Formula, Space group, System, Method, Remark, Result
MgBeSn2As4, "I-4, No. 82", -, HSE06, doubtful, mean electron mass 0.10 electron masses
In2GaAlTe4, I-42m, "Cd substituting for In, 1 in 8", r2SCAN, doubtful: the cell's symmetry or starting geometry may have kept it from a lower structure, mean distance from the doped site to its 10 nearest neighbours 3.504 Å
Sn3Ge4C, P3m1, "(11-20) surface, 8.1 Å film", HSE06, -, density of states within about 0.2 eV of the Fermi level 0.294 states/eV per atom
(010) TaO2 surface, "P2_1/c, No. 14", 9.6 Å thin film, r2SCAN+D3(BJ)-ATM, -, surface energy 1.5 J/m²
Ca3PdAg2, "P4/mmm, No. 123", "point defect V_Ag[0], 24-atom supercell, referenced to the pure elements", PET-MAD-S 1.6 (machine-learned potential), -, defect formation energy 0.7 eV
Rb4CuSi2O7, P-1, "neutral O vacancy (site 3 of 4), 28-atom cell, from the pure elements", optPBE-vdW, doubtful: it includes the strain energy of another functional's geometry, defect formation energy 5.5 eV
(110) ZrNiCuAl surface, "F-43m, No. 216", 8.6 Å thin film, r2SCAN+rVV10, -, work function 4.0 eV
(110) HgGeSe surface, "Pmn2_1, No. 31", 9.9 Å thin film, HSE12, -, calculated band gap 0.8 eV